Simulation summary

HSE06-D3(BJ)//r²SCAN+rVV10 predicts that the reaction O-SiHCl2* + H2O → O-SiCl2(OH)* + H2 (co-reactant's ligand exchange; following O-H* + SiHCl3 → O-SiHCl2* + HCl; the grafted Si is bonded to one O of the surface) on (101) face of α-cristobalite (SiO$_2$) bearing 4.9 single silanols (≡Si–OH) per square nanometre (periodic cell with a 1.63 nm² cross section) has a slab ε$_{LUMO}$ referenced to the vacuum level (after the step, any evolved gas removed) of -1.58 eV.
RPBE//r²SCAN+rVV10 gives the etch step (*N)2(*NH)SiF + HBr(g) → (*N)2SiBrF···*NH2 (HBr adding across the Si-N back bond (to *NH)) on β-phase Si$_3$N$_4$(0001) with mixed surface termination, 6.0 NH$_2$ plus 6.0 NH per nm² (lateral cell area of 1.50 nm²) (remark: not checked against measurements; a proton is already shared or passed in the adsorbed state) an initial-state adsorption energy E$_{ads}$ (negative values indicate binding) of -0.63 eV.
rev-vdW-DF2//r²SCAN+rVV10 gives the reaction Al* + N2H4(g) → Al(N2H4)* at a top Al atom (originally bonded to 6 F) on α-AlF3(01-12) at its sixfold site (1.92 nm² cell) (remark: not checked against measurements; a state may be metastable) a reaction energy of ligand uptake of -2.44 eV.
RPBE on rescaled r²SCAN geometries predicts that I bound to the Ti vacancy in titanium monosilicide [Pnma, No. 62] (I (6 Si, 4 Ti neighbours), host Si moved off lattice sites, vacancy formation included, I vs. I2 gas, Ti vs. elemental Ti) (remark: not checked against measurements) has a heat of solution without zero-point correction of 6.06 eV and a dissolution energy with r2SCAN zero-point correction of 6.09 eV.
LAK ΔSCF on r²SCAN geometries gives a Ga atom (neighbours O at 1.83, 1.87 and 1.87 Å; H at 1.69 Å; nearest metal Ga at 2.99 Å; 1.69 Å from the defect) at an O vacancy holding one H (charge +1; as H on metal; the missing O was bonded to 3 Ga; nearest metals Ga at 1.7 Å, Ga at 1.9 Å, Ga at 2.8 Å, Ga at 2.9 Å and Ga at 3.2 Å) in amorphous Ga2O3 (remark: not checked against measurements; a learned potential made the glass; without the cell's charged background, about 0.2 eV higher per unit of positive charge) a Ga 2p BE shift vs. mean Ga BE of the defect-free film of 0.23 eV.
r²SCAN gives an O atom (bonded to 2 In, 1 Ga and 1 Zn; 3.77 Å from the defect) at interstitial H (charge -1; as H on metal; nearest metals Ga at 1.7 Å, In at 2.2 Å, Ga at 2.8 Å, Zn at 2.9 Å and In at 3.0 Å) in amorphous multicomponent oxide with In, Ga and Zn cations in a mole ratio of 2:3:1 (remark: such values missed their lab check; a learned potential made the glass; usually not the lowest form at this charge; includes a lasting rearrangement of the glass) a ¹⁷O QCC (C_Q) of -2.47 MHz and an asymmetry η$_Q$ of the quadrupole coupling tensor of 0.41.
HISS gives Y-site Ca in cubic yttrium sesquioxide (at the Y site with 6 O neighbors (average distance 2.28 Å), spin moment 1 μB in the 0 charge state and 0 μB in the -1 charge state) (remark: the same atoms are lower as another defect; such values missed their lab check) an effective phonon frequency ħΩ for charge state 0 in the 0/-1 configuration coordinate diagram of 32 meV, a Franck–Condon relaxation energy in charge state -1 after a vertical transition from charge state 0 of 1.46 eV, a Huang–Rhys factor on the q = -1 potential energy surface, starting from the q = 0 structure of 37, an effective phonon frequency ħΩ for charge state -1 in the 0/-1 configuration coordinate diagram of 36 meV and a PL FWHM (0 K, electron capture, initial charge 0) of 0.58 eV.
ωB97M-V/C-PCM//B3LYP-D4 gives the aqueous AlF$_2$(H$_2$O)-NHAl(OH)$_2$(H$_2$O) + F⁻ reaction (Al–N cleavage, AlN cluster model) (3 additional explicit H₂O, etchant at 1 mol L⁻¹, path starting with binding of the new group at the metal center) (remark: this method missed its lab check; the metal has fewer neighbors than in many solids, so may react far more easily than its film; the metal may hold too few waters; ωB97M-V's barriers on metals are below measured ones; forms with a further bridge, which can be much lower, were left out) a free energy of activation ΔG$_{act}$ (25 °C, max. rise from reactants or any prior minimum) of 47.6 kJ mol⁻¹ and a log₁₀(k$_{TST}$/s⁻¹) per bond (25 °C, [etchant] = 1 M) of 4.4.